Computed values

Within r2SCAN+rVV10, the Fm-3m RbBr(100)/Ibam Na3AgO2(001) interface is found to have an interface separation energy of 0.382 J m⁻², a shortest film–substrate distance of 2.72 angstrom and an interface dipole of 0.716 eV.

the Fm-3m TiN(100)/P63/mmc Ti3Al(10-10) interface was studied in r2SCAN+rVV10, where its interface separation energy equals 3.25 J m⁻², its shortest film–substrate distance equals 2.02 angstrom and its work function difference (TiN minus Ti3Al) equals -0.685 eV.

the P63/mmc GaS(0001)/P63mc InN(0001)A interface was studied in r2SCAN+rVV10, where its interface separation energy equals 0.505 J m⁻² and its shortest film–substrate distance equals 1.63 angstrom.

Within r2SCAN+rVV10, I-42d CuAlS2(110) on P-4m2 Si3Ge(112) [diamond structure (110)] is found to have an interface separation energy of 1.90 J m⁻², a shortest film–substrate distance of 2.25 angstrom and an interface dipole of -0.202 eV.

the Fd-3m Ge(110)/R-3m RbLaO2(10-14) interface was studied in r2SCAN+rVV10, where its interface separation energy equals 0.683 J m⁻², its shortest film–substrate distance equals 1.77 angstrom and its interface dipole equals 1.98 eV.

the F-43m ZnS(110)/Immm Rb2PtS2(001) interface was studied in r2SCAN+rVV10, where its interface separation energy equals 0.239 J m⁻², its shortest film–substrate distance equals 3.35 angstrom and its interface dipole equals 1.31 eV.

Re(0001) on N-ended TaN(10−12) (tungsten carbide structure) was studied in r2SCAN+rVV10, where its work of interfacial separation per unit area equals 3.12 J m⁻², its adhesion work (no more than twice the surface energy of the metal) equals 3.12 J m⁻², its equilibrium contact angle equals 91.5 ° and its interfacial separation equals 1.47 angstrom.

Pm-3m ScAl3(111) on Fm-3m BaF2(111) was studied in r2SCAN+rVV10 (remark: this method failed a lab check: work of separation), where its interface separation energy equals 0.535 J m⁻².

the Fm-3m Rh(111)/P63mc BeO(0001)A interface was studied in r2SCAN+rVV10 (remark: this method failed a lab check: work of separation), where its interface separation energy equals 1.39 J m⁻².

Within r2SCAN+rVV10, R-3m RbLaO2(0001) on P63/mmc InGaO3(0001) is found to have an interface separation energy of 0.421 J m⁻², a shortest film–substrate distance of 2.95 angstrom and an interface dipole of -2.54 eV.

Within r2SCAN+rVV10, Pm-3m VTc(100) on Pm-3m RbHgF3(100) (remark: this method failed a lab check: work of separation) is found to have an interface separation energy of 4.33 J m⁻².

Within r2SCAN+rVV10, the P213 FeSi(100)/I4/mmm BaO2(001) interface is found to have an interface separation energy of 2.86 J m⁻², a shortest film–substrate distance of 1.62 angstrom and an interface dipole of -0.105 eV.

the P42/mnm RuO2(110)/Cmcm BaPd(010) interface was studied in r2SCAN+rVV10, where its interface separation energy equals 2.14 J m⁻², its shortest film–substrate distance equals 2.56 angstrom and its work function difference (RuO2 minus BaPd) equals 3.37 eV.

Within r2SCAN+rVV10, the P-4m2 InGaP2(100) [zincblende (110)]/F-43m InP(110) interface is found to have an interface separation energy of 1.78 J m⁻², a shortest film–substrate distance of 2.38 angstrom and an interface dipole of 0.227 eV.

the Pnna BiNbO4(010)/Pmc21 AlGaN2(100) [wurtzite (11-20)] interface was studied in r2SCAN+rVV10, where its interface separation energy equals 1.66 J m⁻², its shortest film–substrate distance equals 1.90 angstrom and its interface dipole equals -2.66 eV.

the Fm-3m BaF2(111)/R-3m YOF(0001) interface was studied in r2SCAN+rVV10, where its interface separation energy equals 0.528 J m⁻², its shortest film–substrate distance equals 2.22 angstrom and its interface dipole equals -0.637 eV.

Pmmn Ag3Sn(100) on P63/mmc AgAlO2(11-20) was studied in r2SCAN+rVV10 (remark: this method failed a lab check: work of separation), where its interface separation energy equals 0.979 J m⁻².

Within r2SCAN+rVV10, Fm-3m Mg2Si(111) on R-3m RbHoO2(10-14) is found to have an interface separation energy of 0.877 J m⁻², a shortest film–substrate distance of 2.03 angstrom and an interface dipole of 2.58 eV.

Pm-3m CsBr(110) on F-43m ZnTe(110) was studied in r2SCAN+rVV10, where its interface separation energy equals 0.224 J m⁻², its shortest film–substrate distance equals 3.97 angstrom and its interface dipole equals -0.180 eV.

the Fm-3m SrF2(111)/P-421m BaS3(100) interface, lattice match 2 was studied in r2SCAN+rVV10, where its interface separation energy equals 0.480 J m⁻², its shortest film–substrate distance equals 2.65 angstrom and its interface dipole equals -0.936 eV.

the P63mc InN(10-10)/Pn-3m Cu2O(111) interface was studied in r2SCAN+rVV10, where its interface separation energy equals 1.75 J m⁻², its shortest film–substrate distance equals 1.91 angstrom and its interface dipole equals -0.0751 eV.

Within r2SCAN+rVV10, the Fm-3m RbBr(100)/R-3m RbLaO2(10-14) interface is found to have an interface separation energy of 0.268 J m⁻², a shortest film–substrate distance of 2.94 angstrom and an interface dipole of -0.0329 eV.

Within r2SCAN+rVV10, the Fm-3m LiCl(100)/C2221 Y3TaO7(100) interface, lattice match 2 is found to have an interface separation energy of 0.856 J m⁻², a shortest film–substrate distance of 1.80 angstrom and an interface dipole of 1.02 eV.

the Amm2 BaTiO3(100)/R-3 La4Ti3O12(10-14) interface was studied in r2SCAN+rVV10, where its interface separation energy equals 1.62 J m⁻² and its shortest film–substrate distance equals 1.79 angstrom.

the P63/mmc Ta2AlC(0001)/F-43m GaSb(110) interface was studied in r2SCAN+rVV10 (remark: this method failed a lab check: work of separation), where its interface separation energy equals 2.72 J m⁻².

Within r2SCAN+rVV10, Fm-3m NbC(100) on P4/nmm ZrSiS(001) is found to have an interface separation energy of 0.749 J m⁻², a shortest film–substrate distance of 2.96 angstrom and a work function difference (NbC minus ZrSiS) of -1.11 eV.

Fm-3m KBr(110) on F-43m CdTe(110), fit 2 was studied in r2SCAN+rVV10, where its interface separation energy equals 0.475 J m⁻², its shortest film–substrate distance equals 2.83 angstrom and its interface dipole equals -1.33 eV.

Within r2SCAN+rVV10, ZnO(11−20) (wurtzite structure) covered by Ru(0001) (remark: this method failed a lab check: a work of adhesion's change between two substrates) is found to have a work of interfacial separation per unit area of 1.85 J m⁻², an adhesion work (no more than twice the surface energy of the metal) of 1.85 J m⁻² and an equilibrium contact angle of 116 °.

Within r2SCAN+rVV10, the P6/mmm NdGa2(10-12)/F-43m GaSb(100) interface (remark: this method failed a lab check: work of separation) is found to have an interface separation energy of 2.00 J m⁻².

Within r2SCAN+rVV10, the P4/nmm BiOBr(001)/F-43m ZnTe(100) interface is found to have an interface separation energy of 0.198 J m⁻², a shortest film–substrate distance of 3.44 angstrom and an interface dipole of -0.177 eV.

Within r2SCAN+rVV10, the Pnma PbCl2(100)/F-43m CdTe(100) interface is found to have an interface separation energy of 0.616 J m⁻², a shortest film–substrate distance of 2.58 angstrom and an interface dipole of -0.446 eV.

Within r2SCAN+rVV10, Ta2C(0001) (anti-CdI2 structure) covered by Cr(110) is found to have a work of interfacial separation per unit area of 5.35 J m⁻², an adhesion work (no more than twice the surface energy of the metal) of 5.35 J m⁻² and an interfacial separation of 2.31 angstrom.